crystal; symmetry; system; theory; remark; result
Ta2Mo3; I4/mmm; V substituting for Mo (14-fold site), 1 in 15; r²SCAN; -; D(E) averaged from about 0.4 eV below to about 0.4 eV above EF 0.622 states/eV per atom
La2MnPt4Si3; P-4m2; neutral La vacancy, 30-atom cell; GGA-PBEsol; not the ground state; "D(E) averaged from about 0.4 eV below to about 0.4 eV above EF 0.628 states/eV per atom; spin polarization around the Fermi energy -4.58 %; cell spin magnetic moment 11.12 μB; largest on-site spin moment 3.563 μB"
Ca8PdAu5; I-4; neutral interstitial N (N_i), 28-atom cell; MS-B86bl; -; D(E) averaged from about 0.4 eV below to about 0.4 eV above EF 0.501 states/eV per atom
Sr4Zn; I4/mmm; neutral vacancy on the Sr sublattice (V_Sr) (13-fold site), 25-atom cell; SG4; -; D(E) averaged from about 0.4 eV below to about 0.4 eV above EF 1.192 states/eV per atom
CaPd12; P6/mmm; substitutional Co on the Pd site (Co_Pd) (10-fold site), 1 in 36; GGA-PBEsol; -; "D(E) averaged from about 0.4 eV below to about 0.4 eV above EF 1.372 states/eV per atom; spin polarization around the Fermi energy -6.98 %; largest on-site spin moment 2.137 μB"
VHfNbC3; P3m1; neutral V vacancy, 24-atom cell; HSE; doubtful: the average over energy may be far from the value at the Fermi level itself, and can even change the other way; D(E) averaged from about 0.4 eV below to about 0.4 eV above EF 0.221 states/eV per atom
SrHfPt; P4/nmm; substitutional Zr on the Hf site (Zr_Hf), 1 in 8; r²SCAN; -; D(E) averaged from about 0.4 eV below to about 0.4 eV above EF 0.868 states/eV per atom
ZrIn2Ga; I4/mmm; neutral Zr-on-In antisite defect (Zr_In), 36-atom cell; r²SCAN; -; D(E) averaged from about 0.4 eV below to about 0.4 eV above EF 0.345 states/eV per atom
Mg2Fe3P; R-3m; -; GGA-PBEsol; not the ground state; "D(E) averaged from about 0.4 eV below to about 0.4 eV above EF 0.777 states/eV per atom; spin polarization around the Fermi energy -34.84 %; shear modulus (VRH average) 88.24 GPa; Young's modulus E in the Hill approximation 218.8 GPa; elastic tensor component C11 262.0 GPa; elastic tensor component C12 76.71 GPa"
La3ZnO6; Cmc21; -; HSE; -; D(E) averaged from about 0.4 eV below to about 0.4 eV above EF 0.544 states/eV per atom
Mo3Al8; C2/m; substitutional Sn on the Al site (Sn_Al) (site 2 of 4), 1 in 24; optB88-vdW; -; D(E) averaged from about 0.4 eV below to about 0.4 eV above EF 0.229 states/eV per atom
VRuIr6; P4/mmm; neutral vanadium-on-Ru antisite defect, 32-atom cell; GGA-PBEsol; -; D(E) averaged from about 0.4 eV below to about 0.4 eV above EF 0.881 states/eV per atom
TaMo15Ga8C8; P3m1; -; HSE; -; D(E) averaged from about 0.4 eV below to about 0.4 eV above EF 0.442 states/eV per atom
Heusler TiCo2Al; Fm-3m; substitutional Re on the Ti site (Re_Ti), 1 in 8; OFR2; -; "D(E) averaged from about 0.4 eV below to about 0.4 eV above EF 0.377 states/eV per atom; spin polarization around the Fermi energy 87.13 %; cell spin magnetic moment 11 μB; largest on-site spin moment 0.932 μB"
Ni2Cu3Al5; Cm; -; LDA; -; D(E) averaged from about 0.4 eV below to about 0.4 eV above EF 0.293 states/eV per atom
ordered Hf0.2Zr0.8Se1.4Te0.6; P3m1; substitutional Bi on the Zr site (Bi_Zr) (site 1 of 4), 8.33% Bi; SCAN+rVV10; doubtful: the average over energy may be far from the value at the Fermi level itself, and can even change the other way; D(E) averaged from about 0.4 eV below to about 0.4 eV above EF 0.195 states/eV per atom
SrAu2Ga; P63/mmc; substitutional Pt on the Au site (Pt_Au), 1 in 16; r2SCAN+SOC; -; D(E) averaged from about 0.4 eV below to about 0.4 eV above EF 0.407 states/eV per atom
MgAg6Bi; P-6m2; substitutional Au on the Ag site (Au_Ag) (site 2 of 2), 1 in 18; r2SCAN+SOC; -; D(E) averaged from about 0.4 eV below to about 0.4 eV above EF 0.316 states/eV per atom
Ba2Rh3IrSn4; P-4m2; -; rev-vdW-DF2; -; D(E) averaged from about 0.4 eV below to about 0.4 eV above EF 0.660 states/eV per atom
tetragonal SrNbO3; -; -; r2SCAN+rVV10; -; D(E) averaged from about 0.4 eV below to about 0.4 eV above EF 0.252 states/eV per atom
Mn5Ga6; Immm; -; LDA+SOC; -; "D(E) averaged from about 0.4 eV below to about 0.4 eV above EF 0.830 states/eV per atom; largest on-site spin moment 2.471 μB; largest orbital moment magnitude on any atom 0.046 μB"
Sn3Ge5Si4; Pm; substitutional B on the Si site (B_Si) (next to 3 Ge and 1 Si), 25% B; LAK; -; D(E) averaged from about 0.4 eV below to about 0.4 eV above EF 0.184 states/eV per atom
WRh2; Pnma; -; GGA-PBEsol; -; D(E) averaged from about 0.4 eV below to about 0.4 eV above EF 0.566 states/eV per atom
LaScIn; P4/nmm; substitutional Zn on the In site (Zn_In), 1 in 8; r2SCAN+D3(BJ)-ATM; -; D(E) averaged from about 0.4 eV below to about 0.4 eV above EF 1.085 states/eV per atom
In3Te4; R-3m; -; SG4; -; D(E) averaged from about 0.4 eV below to about 0.4 eV above EF 0.263 states/eV per atom
Ti2AlC MAX phase; -; substitutional Au on the Ti site (Au_Ti), 1 in 16; HSE; -; D(E) averaged from about 0.4 eV below to about 0.4 eV above EF 0.350 states/eV per atom
TaSe3; P21/m; substitutional Sr on the Ta site (Sr_Ta) (site 1 of 2), 1 in 12; HISS; -; D(E) averaged from about 0.4 eV below to about 0.4 eV above EF 0.093 states/eV per atom
ordered Hf0.5Zr0.5V2; F-43m; substitutional Nb on the Hf site (Nb_Hf), 1 in 4; HISS; -; D(E) averaged from about 0.4 eV below to about 0.4 eV above EF 1.448 states/eV per atom
Sr2IrPdO6; P-1; -; GGA-PBEsol; -; "D(E) averaged from about 0.4 eV below to about 0.4 eV above EF 0.439 states/eV per atom; spin polarization around the Fermi energy -17.15 %; largest on-site spin moment 0.973 μB"
B2 CoGa; -; substitutional Hg on the Ga site (Hg_Ga), 1 in 16; rMS-RPBEl; -; D(E) averaged from about 0.4 eV below to about 0.4 eV above EF 0.573 states/eV per atom
ZrNiSi; Pnma; -; GGA-PBEsol; -; D(E) averaged from about 0.4 eV below to about 0.4 eV above EF 0.483 states/eV per atom
SnGeCSi5; P222; -; r²SCAN; -; "D(E) averaged from about 0.4 eV below to about 0.4 eV above EF 0.141 states/eV per atom; shear modulus (VRH average) 62.22 GPa; Young's modulus E in the Hill approximation 153.3 GPa; ν_VRH 0.232; empirical Vickers hardness estimate 9.395 GPa; vL (polycrystal) 6.885 km s⁻¹"